Computed values

According to r2SCAN+rVV10 with HSE06 band edges, the tetragonal YSi2(001)/MgO(100) interface (remark: this method failed a lab check: a barrier's change between two metals on one substrate) has an n-SBH of 3.54 eV and a p-SBH of 3.16 eV.
At the r2SCAN+rVV10 with HSE06 band edges level, F-43m SiC(110) on F-43m CuCl(110) shows a band offset VBM(film) − VBM(substrate) of -0.800 eV and a band offset CBM(film) − CBM(substrate) of -0.940 eV.
At the PBEsol level, a (1 1 0)-oriented surface of cubic ErOs intermetallic (Pm-3m) shows a vacuum work function of 2.88 eV.
According to r2SCAN+rVV10 with HSE06 band edges, BiGaO3(001) covered by ZnO(11-20) has a band offset VBM(film) − VBM(substrate) of -0.404 eV and a band offset CBM(film) − CBM(substrate) of -0.823 eV.
According to r2SCAN+rVV10 with HSE06 band edges, La2Zr2O7(110) covered by MgS(100) has a band offset VBM(film) − VBM(substrate) of 1.91 eV and a band offset CBM(film) − CBM(substrate) of 0.199 eV.
At the PBEsol level, trigonal Sc6CN2 (P-31m) shows a D_calc of 3.51 g/cc, an energy relative to competing phases of 43 meV per atom and a density of states at the Fermi level of 1.08 per eV per atom.
At the r²SCAN level, HfZr4Ta2Nb3Al30 (I4mm) shows a D_calc of 5.02 g/cc, an energy relative to competing phases of 26 meV per atom, an atomization energy per atom of 4.75 eV/atom and a density of states at the Fermi level of 0.24 per eV per atom.
At the r2SCAN+rVV10 level, RuSb2(010) on CdSnP2(101) shows a separation work of 1.07 J/m², a minimum distance across the interface d_min of 2.37 Å and an interfacial dipole of 0.450 eV.